Calculated properties

With DFT (r2SCAN), we obtain for Ni16Zr3Tm5As12 (P-62m, No. 189) a PDOS(EF) of thulium 5d orbitals per eV per atom of Tm of 0.31, a PDOS(EF) of zirconium 4d orbitals per eV per atom of Zr of 0.68, a PDOS(EF) of nickel 3d orbitals per eV per atom of Ni of 0.63, a PDOS(EF) of arsenic 4s orbitals per eV per atom of As of 0.014 and a PDOS(EF) of arsenic 4p orbitals per eV per atom of As of 0.26.
Calculations on Zn5Pd3 (Fmmm, No. 69) with DFT (r2SCAN) yield a PDOS(EF) of palladium 4d orbitals per eV per atom of Pd of 0.22 and a PDOS(EF) of zinc 3d orbitals per eV per atom of Zn of 0.008.
With DFT (r2SCAN), we obtain for Ge13Si16P3 (P1, No. 1) a PDOS(EF) of germanium 4s orbitals per eV per atom of Ge of 0.069, a PDOS(EF) of germanium 4p orbitals per eV per atom of Ge of 0.12, a PDOS(EF) of silicon 3p orbitals per eV per atom of Si of 0.14 and a PDOS(EF) of phosphorus 3p orbitals per eV per atom of P of 0.17.
Calculations on Ni6SiB2 (Immm, No. 71) with DFT (r2SCAN) yield a PDOS(EF) of nickel 3d orbitals per eV per atom of Ni of 0.59, a PDOS(EF) of silicon 3p orbitals per eV per atom of Si of 0.32 and a PDOS(EF) of boron 2p orbitals per eV per atom of B of 0.28.